Simulation summary

Te4O4Se3S (Cm, no. 8)
functional: HSE06+D3
enthalpy of mixing ΔH_mix from the P21/m end members TeOSe and TeOS: 0.703 meV atom⁻¹

CsCl-type CoSi (Pm-3m), Au substituting for Co, 1 in 16
functional: PBEsol
ΔE_sub: 3.3 eV